First-principles data

[DFT (r2SCAN)] Ag guest atoms at the symmetric (112̄3)[11̄00] tilt boundary of hcp Ru, substituting for Ru, 3.63 solute atoms per nm²: shortest Ag-Ru distance = 2.71 Å, Bader charge of the Ag solute = -0.06 e, expansion normal to the boundary, relative to the clean one = 0.07 Å